Ba₂Lu₂O₅ (space group #55), (110) face by DFT-r2SCAN → surface energy γ 0.81 J m-2
Zn₁₂ZrGe₅O₂₄ (space group #1), (010) face by DFT-r2SCAN → surface energy γ 1.16 J m-2
Sr2CuO2Se (space group P4/mmm), (113) surface by DFT-r2SCAN → surface energy γ 0.82 J m-2
Sc5Te8 (space group C2/m), (20-1) surface by r2SCAN+rVV10 → surface energy γ 0.55 J m-2
NiHf₁₅O₃₂ (space group #1), (3̄11) face, spin-restricted by DFT-r2SCAN (remark: may be polar) → surface energy γ 1.39 J m-2
PdAu₂Te₆ (space group #162), (101̄1) face by optB86b-vdW → surface energy γ 0.54 J m-2
HfNi₂Si₃ (space group #139), (114) face, spin-restricted by DFT-r2SCAN → surface energy γ 1.87 J m-2
Ag3CuS2 (space group I41/a), (101) surface by DFT-r2SCAN (remark: perhaps lowered by a distortion) → surface energy γ 0.41 J m-2
HfNiSi₂ (space group #129), (102) face, spin-restricted by DFT-r2SCAN → surface energy γ 1.80 J m-2
CsCl-type LaCd (space group #221), (100) face by DFT-r2SCAN → surface energy γ 0.97 J m-2
Ca23Hf4SnO32 (space group Amm2), (100) surface by DFT-r2SCAN → surface energy γ 0.76 J m-2
Mg₁₆CdAl₁₂ (space group #217), (211) face by DFT-r2SCAN → surface energy γ 0.82 J m-2